{"formula": "3R-niobium(IV) sulfide", "xc": "r2SCAN+D3(BJ)-ATM", "electronic DOS in a window of about ±0.4 eV centered on the Fermi energy [states/eV per atom]": 0.701}
{"formula": "MgMoSe4", "sg": "#15", "xc": "rVV10", "electronic DOS in a window of about ±0.4 eV centered on the Fermi energy [states/eV per atom]": 0.410, "ω_max(Γ) of the simulation cell [1/cm]": 309.0}
{"formula": "Mn2Pb", "sg": "#194", "xc": "TM", "electronic DOS in a window of about ±0.4 eV centered on the Fermi energy [states/eV per atom]": 0.751, "spin polarization near the Fermi level [%]": -32.74, "maximum local spin moment [Bohr magnetons]": 3.289}
{"formula": "ZrPdZn2", "sg": "#44", "xc": "N12", "electronic DOS in a window of about ±0.4 eV centered on the Fermi energy [states/eV per atom]": 0.451}